DFT results

Calculations on a 4H-SiC crystal grown at 1400 °C (anion share 1) with Ga incorporated at 10^18 cm⁻³ with VASP (PBEsol) (remark: an upper limit) yield a log10 of the compensating charge per cm³ of 12. With HSE06 defect energies in mass action, we obtain for 4H-SiC, doped with 10^17.5 cm⁻³ Al and 10^17.2 cm⁻³ Sn, grown at 1700 °C with anion share 1 (remark: an upper limit) a log10 of the compensating charge per cm³ of 12. With our DFT code (r2SCAN), we obtain for Cu2O, doped with 10^18 cm⁻³ N, grown at 750 °C with anion share 0.8 a log10 of the compensating charge per cm³ of 15.15. With VASP (PBEsol with hybrid band edges), we obtain for Ta-doped WSe2 (10^19.4 cm⁻³) grown at 1000 °C with an anion share of 0.6 (remark: an upper limit) a log10 of the compensating charge per cm³ of 12. Calculations on SnS with 35% SnSe, doped with 10^18.62 cm⁻³ Na, grown at 200 °C with anion share 1 with our DFT code (r2SCAN) (remark: an upper limit) yield a log10 of the compensating charge per cm³ of 12. With HSE06 defect energies with PBEsol corrections, we obtain for a crystal of CuAlO2 grown at anion share 1, copper share 1 and a temperature of 890 °C, with magnesium doping of 10^17.5 per cm³ (remark: an upper limit) a log10 of the compensating charge per cm³ of 12. Calculations on WS2, doped with 10^20 cm⁻³ Nb, grown at 1100 °C with anion share 0.3 with VASP (PBEsol) (remark: an upper limit) yield a log10 of the compensating charge per cm³ of 12. Calculations on Li-doped (10^16.5 cm⁻³) CuBr alloyed with 10% CuI and grown at 190 °C with an anion share of 1 with HSE (33% exact exchange) defect energies in mass action (remark: an upper limit) yield a log10 of the compensating charge per cm³ of 12. With VASP (PBEsol), we obtain for ZnTe doped to 10^17.5 cm⁻³ with phosphorus, grown at 500 °C in 10^−1 bar of hydrogen with the anion chemical potential a fraction 0 of the way from the anion-poor to the anion-rich limit, and subsequently annealed at 450 °C (remark: an upper limit) a log10 of the compensating charge per cm³ of 12. Calculations on GaAs, doped with 10^17.8 cm⁻³ Be, grown at 600 °C with anion share 0.6 with HSE (33% exact exchange) defect energies in mass action (remark: an upper limit) yield a log10 of the compensating charge per cm³ of 12. With VASP (PBEsol with hybrid band edges), we obtain for BAs, doped with 10^18.72 cm⁻³ Be, grown at 900 °C with anion share 0.33 (remark: an upper limit) a log10 of the compensating charge per cm³ of 12. With VASP (PBEsol with hybrid band edges), we obtain for SnS, doped with 10^15.8 cm⁻³ Li, grown at 400 °C with anion share 1 and 10^−2.5 bar of hydrogen, annealed at 275 °C (remark: hydrogen from H2 or its compound with the anion, whichever gives it the lower chemical potential; an upper limit) a log10 of the compensating charge per cm³ of 12. Calculations on InAs doped to 10^18.6 cm⁻³ with zinc, grown at 400 °C in 10^−2.5 bar of hydrogen with the anion chemical potential a fraction 0.5 of the way from the anion-poor to the anion-rich limit, and subsequently annealed at 375 °C with VASP (PBEsol) (remark: an upper limit) yield a log10 of the compensating charge per cm³ of 12. With our DFT code (r2SCAN), we obtain for Be-doped BP (10^19 cm⁻³) grown at 900 °C with an anion share of 0 (remark: an upper limit) a log10 of the compensating charge per cm³ of 12. Calculations on diamond (C), doped with 10^19 cm⁻³ B, grown at 1100 °C with VASP (PBEsol) (remark: an upper limit) yield a log10 of the compensating charge per cm³ of 12. With HSE06 defect energies with mass action, we obtain for Nb-doped MoS2 (10^19 cm⁻³) grown at 475 °C with an anion share of 0.1 (remark: an upper limit) a log10 of the compensating charge per cm³ of 12. With our DFT code (r2SCAN), we obtain for GaAs, doped with 10^17.5 cm⁻³ Cd, grown at 475 °C with anion share 0.7 (remark: an upper limit) a log10 of the compensating charge per cm³ of 12. Calculations on GaAs doped to 10^17.4 cm⁻³ with zinc, grown at 600 °C in 10^−1 bar of hydrogen with the anion chemical potential a fraction 0.38 of the way from the anion-poor to the anion-rich limit, and subsequently annealed at 400 °C with VASP (PBEsol with hybrid band edges) (remark: an upper limit) yield a log10 of the compensating charge per cm³ of 12. Calculations on Ga-doped Ge with a doping level of 10^20.35 cm⁻³ and a growth temperature of 550 °C with HSE (25% exact exchange in Si, 33% in Ge) defect energies in mass action (remark: an upper limit) yield a log10 of the compensating charge per cm³ of 12. With VASP (PBEsol with hybrid band edges), we obtain for beryllium-doped BP containing 40 mol% BAs, with a dopant concentration of 10^17.15 cm⁻³, after growth in 10^−3 bar of hydrogen at 900 °C and anion share 0 followed by annealing at 575 °C (remark: an upper limit) a log10 of the compensating charge per cm³ of 12. Calculations on Ga-doped Si with a doping level of 10^17.15 cm⁻³ and a growth temperature of 600 °C with HSE (25% exact exchange in Si, 33% in Ge) defect energies with mass action (remark: an upper limit) yield a log10 of the compensating charge per cm³ of 12. Calculations on Zn-doped GaSe (10^16 cm⁻³) grown at 450 °C with an anion share of 0.9 with HSE06 defect energies in mass-action equilibrium (remark: an upper limit) yield a log10 of the compensating charge per cm³ of 12. With HSE06 defect energies with mass action, we obtain for Nb-doped MoSe2 (10^20.6 cm⁻³) grown at 1100 °C with an anion share of 0.8 (remark: an upper limit) a log10 of the compensating charge per cm³ of 12. Calculations on a 4H-SiC crystal grown at 1500 °C (anion share 0.8) with Al incorporated at 10^17.55 cm⁻³ with HSE06 defect energies in mass action (remark: an upper limit) yield a log10 of the compensating charge per cm³ of 12.